Q: What does ωB97M-V//r²SCAN+rVV10 with a CCSD(T) cluster correction give for the etch step (*O)3Si(OH) + HF(g) → (*O)2SiF(OH) + *OH (HF breaking the Si-O back bond) on hydroxylated α-cristobalite SiO2(101) surface with a single-silanol density of 4.9 OH/nm² (cell area 1.63 nm²) (remark: r2SCAN+rVV10 missed its lab check on barriers; a higher saddle may lie on the way)?
A: The activation barrier (from the adsorbed state) is 1.51 eV, the transition-state energy (relative to the separated reactants) is 0.89 eV and the reverse barrier is 0.70 eV.

Task: estimate the DD-PBE0 result for N occupying the oxygen site in a-InGaZnO4 cooled from the melt at 3 K/ps (O site with d(O–Ga) = 1.87 Å, d(O–Zn) = 2.06 Å, d(O–In) = 2.12 Å in the defect-free cell) (remark: a learned potential made the glass; not checked against measurements, and a related check on crystals missed; one site in one model).
Answer: transition level below conduction band (+1/-1) 1.48 eV and transition level above valence band (+1/-1) 1.95 eV